Calculations on Ti2NiSi2 in P4/mbm with DFT (PBEsol) yield a stiffness matrix element C33 of 251.6 GPa, a stiffness matrix element C44 of 137.3 GPa, a Poisson's ratio from the Hill-averaged bulk and shear moduli of 0.238, a polycrystalline longitudinal sound velocity of 7.849 km s⁻¹, a vt (polycrystal) of 4.602 km s⁻¹ and an elastic Debye temperature θD of 637.0 K.
With PET-OMat-S (machine-learned potential), we obtain for the (10-10) Ca3Sn surface in P63/m (12.4 Å film) an E_surf of 0.5 J m⁻².
Calculations on the Ru_Cu defect in orthorhombic copper germanium selenide (1 in 10) with MACE-MPA-0 (machine-learned potential) yield a substitutional energy of 1.5 eV.
With HSE06 hybrid DFT, we obtain for the (001) Zr2RhAu6 surface in C2/m (6.2 Å film) (remark: doubtful) a N(E) within ~0.2 eV of EF of 0.610 states/eV per atom.